AM05 run on Al2SiGeO7 in Cm finished: calculated band gap = 3.74 eV
PBE+D3(BJ) run on ordered InTe0.25Se0.25S0.5 in P3m1 finished: volume = 29.0 Å³ per atom
PET-MAD-S 1.6 (machine-learned potential) run on ZrSi4C5 in Imm2 finished: shear modulus (Hill average) = 119.3 GPa, Young's modulus (Hill average) = 296.7 GPa
PET-OMat-S (machine-learned potential) run on FeNiB2 in I-4m2, +1.2% biaxial strain in the (100) plane finished: energy relative to the unstrained cell = 2.969 meV/atom, mean in-plane stress, positive in tension = 4.912 GPa
HSE06@PBE run on CaMg2Sb2 in P-3m1, +1.5% biaxial strain in the (0001) plane, other dimensions held finished: calculated band gap = 1.24 eV
HSE06@PBE run on bismuth trioxide in Fd-3m finished: calculated band gap = 3.89 eV [expt.: Bi2O3 (P21/c): band gap = 2.8 eV (approximate)]
DFT-PBEsol run on beta-trisilicon tetranitride in P6_3/m, +2% biaxial strain in the (10-10) plane finished: hole mass (harmonic mean over directions) = 0.996 m_e, mean in-plane stress, positive in tension = 8.945 GPa
rev-vdW-DF2 run on bismuth oxytelluride in R3m, at 8 GPa finished: change in volume = -11.45 %